DFT results

Crystal; Space group; Case; Method; Result
Sr₄AlGa₃O₁₀; #42; on the lattice of Ca4AlGa3O10; r²SCAN+rVV10; computed min. direct gap 3.420 eV
TiHfN₂; #166; -; PET-OMAD-S (machine-learned potential); formation energy from the elements -1.93 eV/atom
PdPt₂TeS₅; #8; -; rVV10; "average DOS within approximately ±0.4 eV of the Fermi level 0.200 states/eV per atom; Voigt–Reuss–Hill shear modulus 29.81 GPa; Hill-averaged Young's modulus 72.96 GPa; maximum phonon frequency at Γ (simulation cell) 323.2 cm⁻¹; enthalpy of mixing ΔH_mix from the Cm end members Pt₃TeS₅ and Pd₃TeS₅ -4.046 meV per atom; ν (Hill average) 0.224"
CoPd₃; #221; -; PET-OMat-S (machine-learned potential); maximum phonon frequency at Γ (simulation cell) 242.7 cm⁻¹